* Sr2ZnO2Cl2 (space group I4/mmm): r2SCAN meta-GGA (remark: without LO-TO splitting) top zone-centre optical mode 501 cm-1
* ZnPtLa2 (space group Amm2, #38): r2SCAN meta-GGA formation energy from the elements -0.78 eV/atom
* CaCu3B (space group P4mm): GGA-PBEsol lowest q = 0 optical phonon frequency ν_opt (minus sign if imaginary) 85.67 cm-1
* IrVHf2O8 (space group Cmm2, #35): GGA-PBEsol (remark: without LO-TO splitting) top zone-centre optical mode 788 cm-1